Simulation summary

formula; case; theory; remark; ²⁹Si A-tensor principal component of least magnitude [MHz]; middle principal silicon-29 HFC value by magnitude [MHz]; silicon-29 hyperfine interaction along the principal axis of strongest coupling [MHz]
diamond cubic elemental silicon; (Mn_i + Au_Si) complex, charge 0, spin 2, about Cs symmetry, nucleus: Si with 4 Si at 2.33 to 2.36 Å, 4.83 Å from the atom with the most spin, mean of 2 alike; HSE06; "sensitive to the k-mesh; the isotropic part lacks core polarization"; -5.89; -5.94; -7.40